DFT results

Ga substituting for Ni (next to 4 Ni, 4 Pd and 4 Pt) in FePtPd2Ni4 [Pmmm] (1 in 16) was studied in GGA-PBEsol, where its substitution energy equals -1.35 eV.
A substitutional Zn impurity at the Mg site in Au3 La3 Mg2 Sn1 [Amm2, #38] (1 in 8) was studied in HSE (remark: doubtful: it includes the strain energy of another functional's geometry), where its substitution energy equals 0.19 eV.
Au substituting for Zn in Zr4ZnInC2 [P-6m2] (1 in 4) was studied in optPBE-vdW (remark: doubtful: it includes the strain energy of another functional's geometry), where its substitution energy equals -0.70 eV.
A substitutional I impurity at the Se site (site 1 of 4) in Se8 Sn3 Zr1 [P1̄, #2] (1 in 16) was studied in r²SCAN+rVV10, where its substitution energy equals -0.44 eV.